* YTiSi [P4/nmm]: r2SCAN, for the best-conducting or the mean polarisation (remark: above a zero of ε1 at 0.64 eV that is too damped to count) lowest plasmon energy for the electric field along the most conductive direction or averaged over directions 15.23 eV